Within LAK + Boltzmann transport with a constant mean free path, NbS [No. 187] (r2SCAN lattice parameters and atomic positions) (remark: not checked against measurements) is found to have a transverse orbital magnetoresistance Δρ/ρ (averaged over three axes, with field times mean free path at 100 T nm) of 0.38 %, a transverse orbital magnetoresistance Δρ/ρ (averaged over three axes, with field times mean free path at 1000 T nm) of 17 %, a longitudinal orbital magnetoresistance Δρ/ρ (averaged over three axes, with field times mean free path at 100 T nm) of 0.21 % and a longitudinal orbital magnetoresistance Δρ/ρ (averaged over three axes, with field times mean free path at 1000 T nm) of 11 %.
An O atom (bonded to 4 Zn; 2.89 Å from the defect) at interstitial H (charge -1; as H on metal; nearest metals Zn at 1.6 Å, Zn at 2.7 Å, Zn at 2.8 Å, Zn at 3.0 Å and Zn at 3.2 Å) in gallium zinc oxide (amorphous, 1 Ga per 5 Zn) was studied in r²SCAN (remark: not checked against measurements; a learned potential made the glass; usually not the lowest form at this charge; includes a lasting rearrangement of the glass; without the cell's charged background, about 0.2 eV higher per unit of positive charge; with the core hole its sign may differ), where its initial-state O 1s binding-energy shift (relative to its element's mean in the defect-free film) equals 0.02 eV and its initial-state O 1s binding-energy shift (relative to the same atom without the defect) equals 0.00 eV.
The recoil ejection of Al from the surface of bare Al(111) (kick 50° from the outward normal at a random open azimuth to the Al atom, which has 9 Al-Al bonds to the surface and is outermost, 0.83 nm² cell at 0 K) was studied in r²SCAN, where its mean length of its Al-Al bonds to the surface (before the kick) equals 2.83 Å, its Bader charge of the kicked Al (before the kick) equals 0.01 e and its mean Bader charge of the Al bonded to it (before the kick) equals 0.00 e.
the homogeneous gas reaction in which SiCl4 and Si2H6 swap ligands to yield SiHCl3 and SiH3SiH2Cl was studied in PBE0-D3(BJ)//ωB97X-D3(BJ) (remark: not checked against measurements), where its activation enthalpy at 298 K (from separated reactants, singlet path) equals 162.9 kJ/mol.
the reactant complex of the gas-phase insertion SiH3CH3 + SiH2 → CH3SiH2SiH3 (singlet) was studied in ωB97X-D3(BJ), where its entropy at 298 K and 1 bar relative to the separated reactants equals -126.4 J/(mol K) and its total Hirshfeld charge on the first reactant's atoms equals 0.14 e.
The reaction Y(CH3)* + F* + Al(CH3)3(g) → Y(CH3)2* + AlF(CH3)2(g) at a top Y atom (originally bonded to 8 F) on (010) YF3 surface (surface area of 1.66 nm² per cell) was studied in r2SCAN+rVV10 (remark: not checked against measurements), where its reaction energy of the ligand's uptake equals 0.85 eV.
Within HSE06 on r2SCAN+rVV10 geometries, a free-standing (11-20) film of 4 cation layers cut from hexagonal (P-3m1) La2O3 (hkl relative to a 3.9 Å × 3.9 Å × 6.1 Å cell, unpassivated) (remark: not checked against measurements; the k-mesh can miss a band edge) is found to have an ionisation energy (mean of both faces) of 4.71 eV, an electron affinity (mean of both faces) of 0.91 eV and a calculated band gap (counting any surface states) of 3.8 eV.
Interstitial Fe in 4H-SiC [P63mc] (4H polytype, charge 0, spin 1, about C3v symmetry, nucleus: C with 1 Fe at 1.83 Å and 4 Si at 1.84 to 2.05 Å, 1.83 Å from the atom with the most spin) was studied in r2SCAN on HSE06 geometries, where its net spin on the atom (in its Voronoi cell) equals 0.267 electrons.
RbHg2 [No. 74] (r²SCAN geometry, a < b < c setting) was studied in LAK + Boltzmann transport with a constant mean free path (remark: the same calculation in r2SCAN missed its lab check), where its apparent carrier density from the size of the mean Hall coefficient at 295 K equals 1.55 ×10²² cm⁻³ and its Hall mobility at 295 K per nm of mean free path equals 1.84 cm²/(V s).
Within r²SCAN, an In atom (bonded to 7 O; 3.31 Å from the defect) at an O vacancy (charge +2; the missing O was bonded to 3 In; nearest metals In at 1.9 Å, In at 2.3 Å, In at 2.4 Å, In at 3.1 Å and Ga at 3.2 Å) in indium gallium oxide (amorphous, 1 In per 1 Ga) (remark: not checked against measurements; a learned potential made the glass; without the cell's charged background, about 0.2 eV higher per unit of positive charge; with the core hole its sign may differ) is found to have an initial-state In 1s binding-energy shift (relative to its element's mean in the defect-free film) of 0.17 eV and an initial-state In 1s binding-energy shift (relative to the same atom without the defect) of 0.05 eV.
The C_Si-O_i associate in quartz (SiO2) [No. 154] (charge +1, C1 symmetry, local vibrational mode: the 2nd highest of 2) was studied in r²SCAN, where its share of the mode's kinetic energy (on the defect's C) equals 0.68, its share of the mode's kinetic energy (on an O 1.28 Å from the defect's C) equals 0.16, its share of the mode's kinetic energy (on an O 1.29 Å from the defect's C) equals 0.10 and its angle of the motion from the c axis (for the defect's C) equals 60 degrees.
the reaction Al(CH3)2* + CuCl* → Al(CH3)2Cl* + Cu* on Cu(111) was studied in harmonic transition-state theory on optB88-vdW//rev-vdW-DF2 (remark: the same calculation in rev-vdW-DF2 missed its lab check on barriers; the path may rise further; a lower minimum lies just before the saddle; only an estimate, as no saddle converged), where its log10 of the forward rate constant in s⁻¹ (200 °C, per site at unit coverages) equals 13.0, its log10 of the forward rate constant in s⁻¹ (300 °C, per site at unit coverages) equals 12.9 and its log10 of the forward rate constant in s⁻¹ (400 °C, per site at unit coverages) equals 12.8.
Within B2GP-PLYP-D3(BJ)//ωB97X-D3(BJ), the gas-phase ion-pair formation e⁻ + Si(OMe)4 → Si(OMe)3⁺ + OCH3⁻ + e⁻ (remark: not checked against measurements) is found to have a thermochemical threshold energy at 0 K of 9.79 eV.
the O–Lu pair (neutral atoms, isolated) (state: lowest found, energy reference: free atoms) was studied in scalar-relativistic ωB97M-V (remark: not checked against measurements), where its interaction energy (1.1 Å apart) equals 23.43 eV, its interaction energy (1.2 Å apart) equals 11.35 eV, its interaction energy (1.3 Å apart) equals 3.706 eV, its interaction energy (1.4 Å apart) equals -1.151 eV and its interaction energy (1.5 Å apart) equals -4.112 eV.
Within rev-vdW-DF2, Ru(cyclo[C(CHCH3)CHCHCHCH])(ads) on ruthenium (10-11) is found to have a shortest bond from adsorbate Ru to surface Ru of 2.36 Å, a shortest bond from adsorbate C to surface Ru of 2.16 Å, a Ru-C bond length within the adsorbate of 2.15 Å and a longest C-C bond length within the adsorbate of 1.52 Å.
the gas-phase dissociative ionization e⁻ + EtNH2 → NH2CH2CH2 + H⁺ + 2 e⁻ (parent molecule: ethylamine) was studied in PBE0-D3(BJ)//ωB97X-D3(BJ), where its thermochemical threshold energy at 0 K equals 17.79 eV.
Within r2SCAN-D4//PBE0-D3(BJ), the gas-phase reaction InBr3 + H2O → InBr2(OH) + HBr (remark: not checked against measurements) is found to have a reaction enthalpy at 298 K of 95.6 kJ/mol.
Within GGA-PBEsol, interstitial F in C54 TiSi2 [Fddd] (in the lowest form on its migration path) (remark: a rival form or path lies close; not checked against measurements) is found to have a lowest principal value of the elastic dipole (positive if it expands the crystal) of 9.8 eV, a middle principal value of the elastic dipole (positive if it expands the crystal) of 10.8 eV and a highest principal value of the elastic dipole (positive if it expands the crystal) of 19.2 eV.
Within LC-ωPBE-D3(BJ)/SMD//B3LYP-D4, Ge–Si bond cleavage in Ge(SiH3)2F-SiH3 (a cluster model of SiGe) by HF in aqueous solution (3 additional explicit water molecules, 1 M etchant, associative mechanism) (remark: this method missed its lab check; ωB97M-V's barriers for Ge and SiGe are far above those from measured etch rates) is found to have a Gibbs energy barrier at 25 °C (largest rise from the reactants or any minimum reached first) of 167.8 kJ/mol and a log10 of the Eyring rate per bond in s⁻¹ (25 °C, 1 mol/L of etchant) of -16.6.
Within PBE0-D3(BJ)/SMD//B3LYP-D4, the aqueous cleavage of the Ge-O bond of GeH(GeH3)2-OH (a cluster model of germanium) by F⁻ (3 further explicit waters, etchant at 1 mol/L, associative path) (remark: this method missed its lab check; in ωB97M-V/SMD it lies below a neighboring minimum, so is no barrier from that side) is found to have a Gibbs energy of the second transition state relative to the separated reactants (H transfer, 25 °C) of 71.5 kJ/mol.
Within PBE0-D3(BJ)//ωB97X-D3(BJ), gaseous SiH(NH2) (name: amidohydridosilicon) (remark: not checked against measurements; more diffuse functions might bind the anion more; the ion is at best metastable) is found to have an adiabatic electron affinity of 0.07 eV and an anion vertical detachment energy of 0.28 eV.
One He atom in non-crystalline ZrO2 (at one supercell's bottleneck, ringed by 4 Zr and 4 O atoms and centred 0.52 Å from the nearest atom of the empty host, with a closest He–O contact of 2.23 Å) was studied in r2SCAN+rVV10 (remark: not checked against measurements; a learned potential made the glass; bonds of the glass change), where its barrier to permeation (highest point of the easiest path through the glass, relative to the free gas) equals 1.93 eV, its barrier to diffusion (highest point of the easiest path through the glass, relative to the lowest site) equals 1.74 eV and its zero-point correction to the barrier to permeation equals 0.06 eV.
the dissociation of an isolated SiCl3(O2CH) molecule into SiCl2(O2CH) and Cl⁻ upon capture of a free electron was studied in r2SCAN-D4//ωB97X-D3(BJ) (remark: not checked against measurements), where its thermochemical threshold energy at 0 K equals 1.05 eV.
Within r2SCAN with HSE06 band edges, Bi on Si's site in α-Si3N4 [P31c] (on the 6c site with 4 N neighbours at a mean 1.74 Å) (remark: a charge may not be stable; a further charge may be stable; the carriers may be the host's own; this method missed its lab check) is found to have a lowest stable charge of -5 e.
Within harmonic transition-state theory on optB88-vdW//rev-vdW-DF2, cyclo[C(CH2CH3)CH2CH2CH2CH]* to cyclo[C(CH2CH3)CH2CH2CHCH]* + H* over Ni-terminated δ-Ni2Si(100) (axes b < a < c) (remark: the same calculation in rev-vdW-DF2 missed its lab check on barriers) is found to have a log10 of the forward rate constant in s⁻¹ (200 °C) of 4.6, a log10 of the forward rate constant in s⁻¹ (300 °C) of 6.1, a log10 of the forward rate constant in s⁻¹ (400 °C) of 7.2, a log10 of the backward rate constant in s⁻¹ (300 °C, per site at unit coverages) of 8.3 and a log10 of the reaction probability per collision from the gas (300 °C) of 0.0.
wurtzite-type AlN with scandium substituted on 16.7% of the cation sites ((0001) film, in-plane biaxial strain -1%, a single quasi-random Al40Sc8N48 configuration) was studied in r²SCAN (remark: the same calculation in r2SCAN+rVV10 missed its lab check), where its optical permittivity perpendicular to c equals 4.56 and its optical permittivity along c equals 4.78.
gaseous SnMe3(OMe)⁻ (doublet, anion of: methoxotrimethyltin) was studied in ωB97X-D3(BJ) (remark: the ion is at best metastable), where its Hirshfeld charge on the Sn atom equals 0.28 e, its least positive Hirshfeld charge on one methyl ligand equals -0.30 e, its most positive Hirshfeld charge on one methyl ligand equals -0.25 e, its Hirshfeld charge on the methoxo ligand equals -0.48 e, its Hirshfeld spin population on the Sn atom equals 0.55 and its lowest Hirshfeld spin population on one methyl ligand equals 0.02.
Within HSE06 (partly with r2SCAN force constants) + T-matrix and Boltzmann transport, Ti on In's site in bixbyite In2O3 [Ia-3] (C2-symmetric In site, charge +1, no free-carrier scattering, 1e20 defects/cm³) (remark: the same calculation in r2SCAN missed its lab check on dopants that give free carriers) is found to have a lattice thermal conductivity at 300 K (with only the defect's mass change) of 12.4 W/(m K).
the dissociation step N2* → 2N* on the Si-terminated t-MoSi2(112) surface was studied in r2SCAN+rVV10//rev-vdW-DF2 (remark: not checked against measurements; the surface itself rearranges), where its reaction energy (each species adsorbed separately) equals -1.93 eV.
Off-center H on the Al site in Ni2Al3 [No. 164] (Al(2d) site) was studied in RPBE + defect scattering theory (remark: not checked against measurements), where its residual resistivity in the dilute limit (averaged over directions) equals 9.85 μΩ cm per at.%.
An In atom (bonded to 6 O; 3.16 Å from the defect) at an O vacancy holding two H (charge 0; as two H on metals; the missing O was bonded to 1 In, 1 Ga and 2 Zn; nearest metals Ga at 1.9 Å, Zn at 2.1 Å, Zn at 3.1 Å, In at 3.3 Å and In at 3.4 Å) in amorphous InGaZnO4 quenched at 270 K/ps was studied in LAK on r2SCAN geometries (remark: such values missed their lab check, which had only other elements; a learned potential made the glass; includes a lasting rearrangement of the glass), where its quadrupole coupling C_Q of ¹¹⁵In equals -159 MHz.
Within r2SCAN+rVV10//rev-vdW-DF2, the reaction Rh(EtCp)(chd)* + O* → Rh(cyclo[C(CHCH3)CHCHCHCH])(chd)* + OH* on Rh(211) (chd: 1,3-cyclohexadiene) (remark: this method puts whole depositions too far uphill; the slab's lower magnetic state isn't used) is found to have a reaction energy (each species adsorbed separately) of -1.62 eV.